{"formula": "BaPd3Au2", "sg": "P6/mmm", "xc": "DFT-r2SCAN", "signed spin polarisation of the current (majority +, minority −) [%]": 0.00, "lowest Drude plasma frequency in any crystal direction [eV]": 2.88, "largest principal plasma frequency [eV]": 4.94, "bulk resistivity times mean free path, ρ0λ [10⁻¹⁶ Ω m²]": 21.4, "(ρλ)_min (best transport axis) [10⁻¹⁶ Ω m²]": 14.4, "resistivity–mean free path product along the least favorable axis [10⁻¹⁶ Ω m²]": 28.2}
{"formula": "VWNi6", "sg": "P4/mmm", "xc": "DFT-r2SCAN", "signed spin polarisation of the current (majority +, minority −) [%]": 0.00, "lowest Drude plasma frequency in any crystal direction [eV]": 2.77, "largest principal plasma frequency [eV]": 4.47, "bulk resistivity times mean free path, ρ0λ [10⁻¹⁶ Ω m²]": 11.8, "(ρλ)_min (best transport axis) [10⁻¹⁶ Ω m²]": 9.4, "resistivity–mean free path product along the least favorable axis [10⁻¹⁶ Ω m²]": 24.4}